Task: estimate the a learned potential, at 300 K with vibrations, on a structure that the potential relaxed and DFT didn't result for Ca3TlBi2 (space group Immm).
Answer: volume at 300 K with vibrations by a learned potential 31.49 Å³ per atom